Compound	Case	Theory	Remark	Result
hydrogenated amorphous silicon carbonitride (SiCN:H) with 39% H (modelled as Si36N22C28H54)	reaction Si-C + HCl → Si-Cl + H-C of one molecule with one Si-C bond, at one 1.87 Å bond picked as typical, with the attacked Si bonded to 1 N and 3 C, and the leaving C to 2 H and 2 Si at angles of 105°, 113° and 117° to the bond, with the molecule beside it, before it reacts	r2SCAN+rVV10	the glass is a bond-switching model	Si···C separation of the attacked centre and the leaving atom 1.87 Å; distance of the molecule's chlorine atom from the attacked silicon atom 5.47 Å; d(Cl_molecule–H_transferred) 1.29 Å; distance d(C–H) between the leaving and transferred atoms 4.55 Å
amorphous SiOCN with 11 at.% H (Si40O40N18C10H14 model)	reaction Si-C + NH3 → Si-NH2 + H-C of one molecule with one Si-C bond, at one 1.98 Å bond picked for a low transition state and for a low product, with the attacked Si bonded to 2 O, 1 N and 1 C, and the leaving C to 2 H and 2 Si at angles of 97°, 109° and 140° to the bond, in the product	r2SCAN+rVV10	the glass is a bond-switching model	Si···C separation of the attacked centre and the leaving atom 3.47 Å; distance of the molecule's nitrogen atom from the attacked silicon atom 1.69 Å; d(N_molecule–H_transferred) 2.61 Å; distance d(C–H) between the leaving and transferred atoms 1.09 Å
hydrogenated amorphous silicon carbonitride (SiCN:H) with 21% H (modelled as Si46N32C26H28)	reaction Si-C + NH3 → Si-NH2 + H-C of one molecule with one Si-C bond, at one 1.91 Å bond picked for a low product, with the attacked Si bonded to 2 N and 2 C, and the leaving C to 1 H and 3 Si at angles of 84°, 114° and 122° to the bond, in the product	r2SCAN+rVV10	the glass is a bond-switching model	Si···C separation of the attacked centre and the leaving atom 3.22 Å; distance of the molecule's nitrogen atom from the attacked silicon atom 1.78 Å; d(N_molecule–H_transferred) 2.37 Å; distance d(C–H) between the leaving and transferred atoms 1.09 Å
hydrogenated amorphous silicon carbide (SiC:H) with 42% H (modelled as Si40C44H60)	reaction Si-C + HF → Si-F + H-C of one molecule with one Si-C bond, at one 1.95 Å bond picked as typical, with the attacked Si bonded to 1 H and 3 C, and the leaving C to 4 Si at angles of 108°, 109° and 110° to the bond, in the product	r2SCAN+rVV10	the glass is a bond-switching model	Si···C separation of the attacked centre and the leaving atom 3.41 Å; distance of the molecule's fluorine atom from the attacked silicon atom 1.62 Å; d(F_molecule–H_transferred) 2.02 Å; distance d(C–H) between the leaving and transferred atoms 1.09 Å
Si30C10O55H30 model of organosilicate glass (SiCOH) with a methyl-to-silicon ratio of 1:3	reaction Si-CH3 + HCl → Si-Cl + CH4 of one molecule with one Si-CH3 bond, at one 1.83 Å bond picked as typical, with the attacked Si bonded to 3 O and 1 C, and the leaving C to 3 H and 1 Si at angles of 109°, 111° and 112° to the bond, with the molecule beside it, before it reacts	r2SCAN+rVV10	the glass is a bond-switching model	Si···C separation of the attacked centre and the leaving atom 1.83 Å; distance of the molecule's chlorine atom from the attacked silicon atom 3.82 Å; d(Cl_molecule–H_transferred) 1.31 Å; distance d(C–H) between the leaving and transferred atoms 4.53 Å